Simulation summary

ZrGeSi4N8 (F-43m, #216)
functional: B3LYP
calculated min. direct gap: 5.007 eV

Sn4GeSiO8 (P3m1, #156)
functional: PBE
calculated min. direct gap: 1.401 eV

InAl5P2As4 (Pmm2, #25), -1.2% biaxial strain in the (010) plane
functional: HSE06@PBE
calculated min. direct gap: 1.874 eV

LiIO3 (P63), +1% uniaxial strain along [0001]
functional: r2SCAN
calculated min. direct gap: 3.940 eV

α-PbO2-type TiO2, -0.5% biaxial strain in the (001) plane
functional: GLLB-SC
calculated min. direct gap: 4.854 eV
experiment: unstrained TiO2 (anatase, I41/amd): smallest direct gap = 3.5 eV

ordered Hf0.5Zr0.5Se2 (C2/m, #12)
functional: PBE0@PBE
remark: doubtful: the step to a band edge, which was taken from another method's bands, may not hold here
calculated min. direct gap: 1.531 eV

CdHgZn2S4 (P3m1, #156), -1% biaxial strain in the (10-10) plane
functional: HSE06@PBE
calculated min. direct gap: 1.830 eV

PdTe2, sheet
functional: GLLB-SC
calculated min. direct gap: 2.087 eV